According to hybrid DFT (HSE06), rhombohedral Cu5Si (R32) has a density of states N(E) averaged over approximately EF ± 0.2 eV of 0.224 states/eV per atom.
According to DFT-PBEsol, ScZrSnN (P-3m1) has a K0 of 135 GPa.
According to DFT-PBEsol, tetragonal CsIn4I5 (I4/m) has a calculated electronic band gap of 1.61 eV.
At the DFT (LDA) level, tetragonal RhAl5 (I4/mcm) shows a density of states N(E) averaged over approximately EF ± 0.4 eV of 0.334 states/eV per atom.
According to DFT (LDA), orthorhombic TaNbRh2In (Cmcm) (remark: doubtful: it includes the strain energy of another functional's geometry) has a ΔH_mix relative to Ta2Rh2In (I4/mmm) and Nb2Rh2In (I4/mmm) of 2.731 meV per atom.
At the hybrid DFT (HSE06) level, zinc-blende CdTe (F-43m) (applied [001]–[110] shear of +3%) shows a frequency of the lowest Γ-point optical mode (negative values denote imaginary frequencies) of 134.9 cm-1.
According to AM05, orthorhombic Mg3Rh2Ni (Cmmm) has a density of states N(E) averaged over approximately EF ± 0.2 eV of 0.488 states/eV per atom.
At the DFT (r2SCAN) level, tetragonal Be2CuGaS4 (I-42m) shows a volume per atom of 16.4 Å³ per atom.